Computed values

| Compound | Symmetry | Theory | Result |
|---|---|---|---|
| SrCaP2 | P-62m | r²SCAN with spin–orbit coupling | valence-band spin splitting 0.00 meV; spin-orbit-induced spin splitting in the conduction band 0.00 meV |
| YMn2BC | Cm | DFT-r2SCAN | Y 4d electron count per atom (filled states) 2.1; Mn 3d electron count per atom (filled states) 5.7; barycentre of the filled part of the Mn 3d band referenced to the Fermi energy -2.48 eV; B 2p electron count per atom (filled states) 2.7; barycentre of the filled part of the B 2p band referenced to the Fermi energy -2.89 eV; C 2p electron count per atom (filled states) 3.3 |